Calculated properties

* BaAgAuF6 in C2: r²SCAN+D3(BJ) computed band gap 0.7 eV
* AuBO2 in C2/c: HSE06+D3 computed band gap 3.1 eV
* Cd3Mg3S5Te in P3m1: HSE06 hybrid DFT computed band gap 1.1 eV
* anti-K2NiF4-type Ca4P2O: HSE06 hybrid DFT computed band gap 2.1 eV
* HgZnSSe in P63mc: DFT (PBEsol) computed band gap 0.2 eV
* Li2Sr2PBi in P-6m2: DD-r²SCANH computed band gap 1.6 eV
* Sn3SeS5 in P3m1, -0.75% equibiaxial strain in (0001): DFT-LDA computed band gap 0.6 eV
* Zr2RuZn intermetallic in P4/mmm: revTPSS computed band gap 0.0 eV
* B20 MnSi in P213, +2.25% biaxial strain in the (001) plane, other dimensions held: v2-sregTM computed band gap 0.0 eV [expt.: unstrained MnSi (P213): band gap 0 eV (a metal, no gap)]
* VPt3 in Pm-3m, -3% uniaxial strain along [001]: PBEsol+DMFT computed band gap 0.0 eV
* Ga3InP3As in R3m: evGW@r²SCAN computed band gap 1.4 eV
* LiVOsPb intermetallic in F-43m: r2SCAN meta-GGA computed band gap 0.4 eV